First-principles data

calcium hafnium sulfide (CaHfS₃) (R32, rhombohedral)
functional: WC
mean atomic volume: 23 Å^3/atom